DFT results

We ran r2SCAN+U on the (101) facet of WOF₃ [P2₁2₁2₁] (F termination above a half layer of F, F, F and W) and found that its surface formation energy is 0.35 J/m2.